compound & symmetry & case & functional & substitution energy [eV] \\
\hline
ordered Si$_{0.5}$Ge$_{0.5}$C & P-4m2, tetragonal & B$_{\mathrm{C}}$ (next to 4 Si), 1 in 16 & PET-OMat-S (machine-learned potential) & 1.68 \\
Cd$_3$SSe$_2$ & R3, rhombohedral & P$_{\mathrm{S}}$ (site 2 of 2), 1 in 4 & DFT-PBEsol & 2.19 \\